{"compound": "Cs2AgMnSe4 (cesium silver manganese selenide)", "space_group": "Fddd", "method": "r²SCAN+rVV10", "plasma frequency [eV]": 0.47, "rms Fermi velocity [×10⁵ m/s]": 1.79, "resistivity times mean free path [×10⁻¹⁶ Ω m²]": 427, "lowest plasma frequency [eV]": 0.31, "highest plasma frequency [eV]": 0.62, "resistivity times mean free path along best axis [×10⁻¹⁶ Ω m²]": 264}